DFT results

Q: What does r2SCAN meta-GGA give for Y substituting for La in O$_{0.6364}$La$_{0.1818}$Hf$_{0.1818}$ glass (averaged over sites, E$_{F}$ − E$_{v}$ = 0, μ(Y) = E(hcp Y) and μ(La) = E(dhcp La) per atom) (remark: the same calculation in HSE06 failed its lab check; a learned potential made the glass)?
A: The formation energy (charge +1) is -0.26 eV, the formation energy (charge 0) is -0.11 eV and the formation energy (charge -1) is 3.80 eV.